Simulation summary

According to SCAN, baddeleyite-type TaNO (001) (d_slab = 10.1 Å) has an IP of 7.17 eV.

At the PBE level, Zn substituting for Co in CoAgAl4 in R-3m (1 in 4) shows a density of states within about 0.4 eV of the Fermi energy of 0.458 states/eV per atom.